Calculated properties

Compound & Theory & RPA cohesive energy [eV/atom] \\
\hline
CsCl-type CoFe & the RPA on formation and cohesion (on r2SCAN's orbitals) & 4.34 \\